Computed values

r2SCAN predicts that a freestanding 3.09-nm-thick (010)-oriented thin film of titanium disilicide in Fddd (axes a, b, c in order of increasing length, 45 layers of atoms, two Si-terminated surfaces each truncated 0.72 Å above the next Ti layer, T = 300 K, J ∥ [100], using atomic-sphere projection weights) has a ballistic conductance projected onto layer 13 from the top (Si), normalised to the total of 0.5 %, a ballistic conductance projected onto layer 14 from the top (Ti), normalised to the total of 4.9 %, a ballistic conductance projected onto layer 15 from the top (Si), normalised to the total of 0.6 %, a ballistic conductance projected onto layer 16 from the top (Si), normalised to the total of 0.6 %, a ballistic conductance projected onto layer 17 from the top (Ti), normalised to the total of 5.2 % and a ballistic conductance projected onto layer 18 from the top (Si), normalised to the total of 0.5 %.

r2SCAN predicts that a freestanding 1.1-nm-thick (100)-oriented thin film of copper dialuminide in I4/mcm (11-layer slab, Al-terminated on both sides, outermost Al–Al interlayer spacing 1.09 Å before relaxation, ordered N adlayer on the top surface at 3.5 atoms/nm², transport along [001] at 300 K, projected onto atomic spheres) (remark: partly reconstructed from the ideal cut) has a ballistic conductance projected onto the N adsorbate, normalized to the total of 4.2 %, a ballistic conductance projected onto layer 1 from the top (Al), normalised to the total of 7.6 %, a ballistic conductance projected onto layer 2 from the top (Al), normalised to the total of 4.5 %, a ballistic conductance projected onto layer 3 from the top (Cu), normalised to the total of 16.5 %, a ballistic conductance projected onto layer 4 from the top (Al), normalised to the total of 5.9 % and a ballistic conductance projected onto layer 5 from the top (Al), normalised to the total of 6.6 %.

r2SCAN predicts that a free-standing 1.16 nm diameter [110] nanowire of AuAl2 in Fm-3m (25 atoms per repeat, as Al16Au9, 300 K, current along the wire, by projection on atomic spheres) has a ballistic conductance projected onto the under-coordinated atoms, normalised to the total of 82.0 %.

r2SCAN gives a freestanding 1.28-nm-thick (100)-oriented thin film of nickel monosilicide in Pnma (20-atomic-layer slab, Si-terminated on both sides, unrelaxed spacing of 0.87 Å to the subsurface Ni layer, ordered Cl adlayer (5.4 atoms/nm²) on the top surface, T = 300 K, transport along [010], projected onto atomic spheres) a ballistic conductance projected onto layer 6 from the top (Ni), normalised to the total of 7.5 %, a ballistic conductance projected onto layer 7 from the top (Ni), normalised to the total of 6.9 %, a ballistic conductance projected onto layer 8 from the top (Si), normalised to the total of 1.5 %, a ballistic conductance projected onto layer 9 from the top (Si), normalised to the total of 1.6 %, a ballistic conductance projected onto layer 10 from the top (Ni), normalised to the total of 6.5 % and a ballistic conductance projected onto layer 11 from the top (Ni), normalised to the total of 7.0 %.

r2SCAN predicts that a freestanding 3.07-nm-thick (100)-oriented thin film of cobalt monosilicide in P213 (film of 56 atomic layers, two mixed Co/Si surfaces cut 1.32 Å above the underlying Co/Si layer, current along the more poorly conducting in-plane <100> direction at 300 K, site-projected using atomic spheres) (remark: magnetic here, unlike the bulk, perhaps spuriously; functionals differ widely on its moments) has a ballistic conductance projected onto layer 19 from the top (Co), normalised to the total of 1.5 %, a ballistic conductance projected onto layer 20 from the top (Si), normalised to the total of 0.1 %, a ballistic conductance projected onto layer 21 from the top (Si), normalised to the total of 0.1 %, a ballistic conductance projected onto layer 22 from the top (Co), normalised to the total of 1.4 %, a ballistic conductance projected onto layer 23 from the top (Co), normalised to the total of 1.4 % and a ballistic conductance projected onto layer 24 from the top (Si), normalised to the total of 0.1 %.

r2SCAN gives a freestanding 0.47-nm-thick (01-11)-oriented thin film of tantalum heminitride in P-3m1 (conduction along [2-1-10] at 300 K, partitioned by atomic-sphere projection weights, slab of 6 atomic layers cleaved to leave Ta 0.18 Å above the underlying N plane on each face) a ballistic conductance projected onto layer 1 from the top (Ta), normalised to the total of 26.3 %, a ballistic conductance projected onto layer 2 from the top (N), normalised to the total of 2.7 % and a ballistic conductance projected onto layer 3 from the top (Ta), normalised to the total of 21.0 %.

r2SCAN gives a free-standing 0.83 nm diameter [100] nanowire of Ta2Si in I4/mcm (21 atoms per repeat, as Ta14Si7, 300 K, current along the wire, by projection on atomic spheres) (remark: magnetic here, unlike the bulk, perhaps spuriously; functionals differ widely on its moments; another spin state competes; another spin state is nearly tied, and may conduct very differently) a ballistic conductance projected onto the under-coordinated atoms, normalised to the total of 85.0 %.

r2SCAN gives a free-standing 2.4 nm thick (0001) film of TaSi2 in P6222 (11 atomic layers, 300 K, current along [11-20], by projection on atomic spheres) a proportion of the total ballistic conductance G_bal on the Ta and Si atoms of plane 7 from the top of 4.7 %, a proportion of the total ballistic conductance G_bal on the Ta and Si atoms of plane 8 from the top of 6.6 %, a proportion of the total ballistic conductance G_bal on the Ta and Si atoms of plane 9 from the top of 6.3 %, a proportion of the total ballistic conductance G_bal on the Ta and Si atoms of plane 10 from the top of 7.5 % and a proportion of the total ballistic conductance G_bal on the Ta and Si atoms of plane 11 from the top of 19.1 %.

r2SCAN gives a freestanding 3-nm-thick (10-10)-oriented thin film of Pd2Al3 in P-3m1 (25-atomic-layer slab, Al termination on both surfaces, 300 K, current ∥ [1-210], atomic-sphere projection) a ballistic conductance projected onto layer 7 from the top (Al), normalised to the total of 0.9 %, a proportion of the total ballistic conductance G_bal on the Al and Pd atoms of plane 8 from the top of 6.1 %, a proportion of the total ballistic conductance G_bal on the Al and Pd atoms of plane 9 from the top of 5.8 %, a ballistic conductance projected onto layer 10 from the top (Al), normalised to the total of 0.9 %, a proportion of the total ballistic conductance G_bal on the Al and Pd atoms of plane 11 from the top of 5.9 % and a proportion of the total ballistic conductance G_bal on the Al and Pd atoms of plane 12 from the top of 6.2 %.

r2SCAN gives a freestanding 0.67-nm-thick (100)-oriented thin film of niobium monophosphide in I41md (slab of 4 atomic layers, ordered N adlayer (2.6 atoms/nm²) on the top surface, 300 K, transport along [010], projected onto atomic spheres) (remark: magnetic here, unlike the bulk, perhaps spuriously; functionals differ widely on its moments) a ballistic conductance projected onto the N adsorbate, normalized to the total of 2.5 %, a proportion of the total ballistic conductance G_bal on the Nb and P atoms of plane 1 from the top of 30.6 %, a proportion of the total ballistic conductance G_bal on the Nb and P atoms of plane 2 from the top of 17.0 %, a proportion of the total ballistic conductance G_bal on the Nb and P atoms of plane 3 from the top of 20.0 % and a proportion of the total ballistic conductance G_bal on the Nb and P atoms of plane 4 from the top of 29.9 %.

r2SCAN gives a freestanding 0.78-nm-thick (111)-oriented thin film of ruthenium monoaluminide in Pm-3m (thickness 9 atomic layers, two Al-terminated surfaces, plus an ordered top-side H adlayer, areal density 6.5 at./nm², T = 300 K, I ∥ [10-1], resolved by atomic-sphere weights) a ballistic conductance projected onto layer 5 from the top (Al), normalised to the total of 0.6 %.

r2SCAN predicts that a freestanding 2.88-nm-thick (101)-oriented thin film of titanium trialuminide in I4/mmm (D0₂₂ phase, N = 33 layers, Al-terminated both sides, cut at 0.87 Å above the next Al layer, 300 K, j ∥ [010], atom-projected in spheres) has a ballistic conductance projected onto layer 13 from the top (Al), normalised to the total of 0.6 %, a ballistic conductance projected onto layer 14 from the top (Al), normalised to the total of 0.6 %, a ballistic conductance projected onto layer 15 from the top (Ti), normalised to the total of 10.6 %, a ballistic conductance projected onto layer 16 from the top (Al), normalised to the total of 0.6 % and a ballistic conductance projected onto layer 17 from the top (Al), normalised to the total of 0.6 %.

r2SCAN gives a freestanding 3.04-nm-thick (112)-oriented thin film of tantalum monophosphide in I41md (asymmetric slab of 28 atomic layers, Ta-terminated top surface, T = 300 K, transport along [1-10], projected onto atomic spheres) (remark: magnetic here, unlike the bulk, perhaps spuriously; functionals differ widely on its moments) a ballistic conductance projected onto layer 19 from the top (Ta), normalised to the total of 3.1 %, a ballistic conductance projected onto layer 20 from the top (P), normalised to the total of 0.3 %, a ballistic conductance projected onto layer 21 from the top (Ta), normalised to the total of 3.7 %, a ballistic conductance projected onto layer 22 from the top (P), normalised to the total of 0.4 %, a ballistic conductance projected onto layer 23 from the top (Ta), normalised to the total of 5.4 % and a ballistic conductance projected onto layer 24 from the top (P), normalised to the total of 0.5 %.

r2SCAN predicts that a freestanding 1.09-nm-thick (110)-oriented thin film of Ru2Al3 in I4/mmm (decomposed using atomic-sphere projections, conduction along [1-10] at 300 K, film of 5 atomic planes) has a proportion of the total ballistic conductance G_bal on the Al and Ru atoms of plane 1 from the top of 31.2 %, a proportion of the total ballistic conductance G_bal on the Al and Ru atoms of plane 2 from the top of 13.0 % and a proportion of the total ballistic conductance G_bal on the Al and Ru atoms of plane 3 from the top of 11.5 %.